Calculated properties

Calculations on adsorbed C2H2 on bare Co(0001) (coverage 1.19 per nm², intact) with rev-vdW-DF2 yield a length of the shortest adsorbate-to-surface C-Co bond of 1.99 angstrom.